{"compound": "VNbSe4", "space_group": "P-6m2", "method": "r2SCAN+rVV10", "net magnetic moment μ [μ_B/atom]": 0.31}